Calculated properties

crystal; symmetry; case; method; remark; result
W4S5Se3; Cm; Cm ordered phase, 45% dissimilar pairs; PBE+D3(BJ); -; enthalpy of formation -0.80 eV per atom
HfSnSi2O8; I-4m2; -; HSE03; -; theoretical band gap E_g 4.10 eV
HfZr3S8; I-42m; -; r²SCAN; -; average volume per atom 20.9 A^3/atom
Al4SbAs3; P-43m; (001)-plane biaxial strain: +2.25%; PBE0; -; theoretical E_g (direct) 1.944 eV
Na3LiI4; R-3m; -; PBE+D3(BJ); -; softest optical mode frequency at q = 0 (negative if unstable) 16.40 1/cm
K2MgFeF6; C2/m; -; RPBE; -; magnetization M 0.40 μ_B/atom
RuPdGe2; Pmn2_1; (100)-plane biaxial strain: -1.5%; mBJ; -; theoretical band gap E_g 0.00 eV
cubic SrZrO3; Pm-3m; +3% biaxial strain in the (111) plane; GGA-PBEsol; -; "harmonic average of the effective mass of holes over crystal directions 1.305 m0; strain energy per atom 20.66 meV atom⁻¹; mean in-plane stress σ_∥ (positive = tensile) 8.015 GPa"
SrNb2O6; P4/mmm; (001)-plane biaxial strain: +2.25%; PET-OMat-S (machine-learned potential); -; "strain energy per atom 16.17 meV atom⁻¹; mean in-plane stress σ_∥ (positive = tensile) 7.704 GPa"
CuAu-I ordered GaInAs2; P-4m2; +1% biaxial strain in the (001) plane; GGA-PBE; -; "strain energy per atom 1.252 meV atom⁻¹; mean in-plane stress σ_∥ (positive = tensile) 0.810 GPa"
WMoO6; -; sheet; HSE; doubtful; ionization energy 9.24 eV
WGePbO6; P2; -; GGA-PBEsol; -; harmonic average of the effective mass of holes over crystal directions 2.906 m0
In2TaNbP4I4; -; sheet; GGA-PBE; -; theoretical E_g (direct) 0.368 eV
CoNiF4; Cmmm; -; LAK; doubtful: it includes the strain energy of another functional's geometry; enthalpy of formation -2.57 eV per atom
MnHg2Sn2; Fmmm; -; MACE-MPA-0 (machine-learned potential); -; average volume per atom 24.8 A^3/atom
Sr2ZrTiO6; Pmm2; -; r²SCAN; -; average volume per atom 13.3 A^3/atom
NbWS2Se2; P3m1; (0001)-plane biaxial strain: +3%, cell clamped out of plane; PBE+D3(BJ); -; "average distance from each atom to its closest neighbor 2.500 angstrom; shortest Nb nearest-neighbour distance 2.465 angstrom; largest Nb–ligand distance in the first coordination shell 2.604 angstrom"
SnGeSi14; P-42m; -0.8% biaxial strain in the (001) plane; GGA-PBE; -; "strain energy per atom 1.393 meV atom⁻¹; mean in-plane stress σ_∥ (positive = tensile) -1.273 GPa"
TaAl; P4/mmm; +1% [001] uniaxial strain; GGA-PBE; -; "strain energy per atom 0.907 meV atom⁻¹; uniaxial normal stress (compression negative) 1.823 GPa"
W3MoB8; P3m1; -; MACE-MPA-0 (machine-learned potential); -; "G_H 193.7 GPa; aggregate Young's modulus Y (VRH) 486.6 GPa; single-crystal elastic constant C11 614.0 GPa; single-crystal elastic constant C12 159.7 GPa; single-crystal elastic constant C13 211.8 GPa; single-crystal elastic constant C33 602.1 GPa"
LuSc3Ga2Al2O12; R3; -; SevenNet-0 (machine-learned potential); -; softest optical mode frequency at q = 0 (negative if unstable) 114.2 1/cm
W4CS; I-4m2; -; GGA-PBE; -; D(E) averaged from about 0.2 eV below to about 0.2 eV above E_F 0.611 states/eV per atom
Cu2ZnGeTe4; I-42m; (100)-plane biaxial strain: +2%; r²SCAN; -; "strain energy per atom 4.595 meV atom⁻¹; mean in-plane stress σ_∥ (positive = tensile) 1.343 GPa"
In4ISe2S; Cm; under an applied pressure of 2 GPa; rev-vdW-DF2; -; theoretical band gap E_g 0.00 eV